Calculated properties

1. α-cristobalite SiO2(101) surface with 4.9 single silanol groups per nm², S atom (in C6H17HfN2S; bonded to H and Hf; accepting an H bond from O) of the adsorbed product of the step O-Hf(NEtMe)3* + H2S → O-Hf(NEtMe)2(SH)* + HNEtMe (earlier: Hf(NEtMe)4 binds at O-H and loses NEtMe as HNEtMe), adsorption density 0.61 nm⁻²: HSE06 ΔSCF on r2SCAN+rVV10 geometries (remark: its lab check passed, but had no case like this; the product may have lower forms) S 2p3/2 BE (vs. E_vac of the adsorbate-free surface, one-point calibration to experiment) 167.54 eV
2. Al2O3-covered Al0.25Ga0.75N(0001), added S atom (bonded to 1 Al at 2.24 Å and 2 Ga at 2.26 Å; 0.6 Å into the Al0.25Ga0.75N from the interface at the N face (000-1) of Al0.25Ga0.75N) at an N dangling bond (backed by two Ga and one Al) with S in place of the N (charge 0; 0.6 Å into the Al0.25Ga0.75N from the interface at the N face (000-1) of Al0.25Ga0.75N) in a stack: HSE06 ΔSCF (remark: atoms' shifts narrowly missed their lab check; one small model of the interface; the glass has partly ordered) S 2p3/2 BE referenced to the Al0.25Ga0.75N VBM (calibrated to a single experimental peak) 159.91 eV